DFT results

## tetragonal F2 H1 Na1 (I4/mcm, no. 140), magnesium on the sodium site, 1 out of 8
DFT (PBEsol) results
energy of substitution: 2.31 eV

## trigonal C2 Nb1 Si1 (P3m1, no. 156), nitrogen on the carbon site (next to 4 Si), 1 out of 16
MACE-MPA-0 (machine-learned potential) results
energy of substitution: -1.32 eV